AM05 run on orthorhombic Sr3MnN3 (Cmcm), cadmium replacing manganese (CdMn), on 1 of 4 sublattice sites (remark: doubtful: it includes the strain energy of another functional's geometry) finished: substitution energy = 1.99 eV
hybrid DFT (HSE06) run on rhombohedral ZnInF6 (R-3) finished: density of states within about 0.2 eV of the Fermi level = 0.512 states/eV per atom
DFT-LDA run on β-KP2SbSe6 (P21), neutral P vacancy (site 2 of 2), 40-atom cell finished: net spin moment of the cell = 1 μB, largest spin moment on one atom = 0.465 μB
SOGGA run on tetragonal Fe4Pd4Ni (I4/mmm), (001) surface plane, 7.2 Å slab (remark: doubtful) finished: spin polarisation near the Fermi level = -67.68 %